* G-phase Al16Co7Ti6, neutral Co vacancy (site 1 of 2), supercell of 29 atoms: PBEsol DOS within ~0.4 eV of EF 0.693 states/eV per atom
* In3AuSr2 in Cm, no. 8: HSE12 calculated bandgap 0.00 eV
* Nb2PdTe6, Sn at the Nb position in a sheet, 1-in-6 replacement: r2SCAN (remark: doubtful) workfunction 4.88 eV
* InPd3Sr2Ge4 in C222, no. 21, Sb at the Ge position (site 2 of 3), 1-in-12 replacement: optB88-vdW (remark: doubtful: it includes the strain energy of another functional's geometry) ΔE_sub -0.02 eV
* ZnC4H2O4 in C2/c: DD-r²SCANH calculated largest Eg near the Fermi energy 7.194 eV, calculated highest occupied to lowest unoccupied eigenvalue gap 7.194 eV
* Nb2FeS6 in C2/m, no. 12, two-dimensional crystal, 2L: PBEsol workfunction 5.66 eV
* Ti2Zr2C3N in R-3m, no. 166, (11-20) facet, slab thickness = 4.7 Å: r2SCAN avg. NN distance rNN 2.152 angstrom, film thickness t from the outermost nuclear positions 3.228 angstrom, minimum distance between any two atoms 2.039 angstrom
* ScCsGeBr6 in P312, no. 149, (11-20) facet, slab thickness = 10.5 Å: PBEsol EA 3.52 eV
* ordered ZrRhSb0.25As0.75 in P-43m, no. 215: GAM (remark: doubtful) static dielectric constant ε0 23.7
* In2Mg2Ca2Ba in R-3m, no. 166, Ge at the In position, 1-in-8 replacement: HSE06 DOS within ~0.4 eV of EF 0.350 states/eV per atom
* Ni4ScMg in F-43m, no. 216: r2SCAN DOS within ~0.4 eV of EF 0.783 states/eV per atom
* NbTiSe in P4/nmm, no. 129, Te at the Se position, 1-in-8 replacement: r²SCAN+D3(BJ) unit cell dimension a 3.357 angstrom, cell parameter along the c axis 9.957 angstrom, average of the 5 shortest interatomic distances from the doping site 2.803 angstrom, volume change per atom 2.281 %
* CrB-type YSi in Cmcm, Pt substituting for Y, 12.5% Pt: r²SCAN+SOC DOS within ~0.4 eV of EF 0.471 states/eV per atom
* MnAu4Ag in P4/mmm, (101) surface, 9.4 Å film: r2SCAN (remark: not the ground state) workfunction 4.70 eV
* Ni2AgCu5 in Pmm2, (110) surface, 10.4 Å film: r2SCAN workfunction 4.83 eV
* ZnBeSi2As4 in I-4, no. 82, Ga at the Zn position, 1-in-4 replacement: PBEsol calculated largest Eg near the Fermi energy 0.975 eV, calculated highest occupied to lowest unoccupied eigenvalue gap 0.000 eV
* In5NiRh4 in P4/mmm, no. 123, (110) facet, slab thickness = 8.8 Å: LDA DOS within ~0.2 eV of EF 0.565 states/eV per atom
* AgIrLa2 in R-3m, no. 166, (11-20) facet, slab thickness = 4.2 Å: r2SCAN avg. NN distance rNN 2.776 angstrom, film thickness t from the outermost nuclear positions 2.888 angstrom, minimum distance between any two atoms 2.656 angstrom
* Ga2Al4N3P3 in Cm, Cd substituting for Ga (4-fold site), 1 in 4: r²SCAN+rVV10 (remark: doubtful) ΔE_sub 1.68 eV
* In2Si2O7 in C2/m: HSE06 calculated largest Eg near the Fermi energy 4.710 eV, calculated highest occupied to lowest unoccupied eigenvalue gap 4.710 eV
* LuY3Si4 in Cm, no. 8: PET-OMat-S (machine-learned potential) E_form -0.82 eV atom⁻¹
* Ta3BaK2O9 in P-3m1, no. 164, neutral K vacancy, supercell of 30 atoms: LDA DOS within ~0.4 eV of EF 0.119 states/eV per atom
* Cd3S2Te in P63mc, no. 186, (10-10) facet, slab thickness = 7.4 Å: LDA (remark: doubtful: it includes the strain energy of another functional's geometry) surface energy per unit area 0.34 J m-2
* V2Ir3Zn in P4/mmm, (101) surface, 10.7 Å film: r2SCAN workfunction 4.36 eV